Within HSE06 on r²SCAN geometries, F-43m InAs containing 5.6×10²⁰ cm⁻³ of Sc_In defects (3.12% of In sites) (periodic impurity array (q = 0), undoped r2SCAN+rVV10 latt. params., w/o SOC) (remark: not checked against measurements) is found to have a mean energy of the Sc d level in the conduction band (above the valence band edge) of 2.40 eV, a bottom of the Sc d level in the conduction band (above the valence band edge) of 2.27 eV, a top of the Sc d level in the conduction band (above the valence band edge) of 2.57 eV, a filling of the Sc d level in the conduction band of 0.0 % and a share on Sc of the Sc d level in the conduction band of 44 %.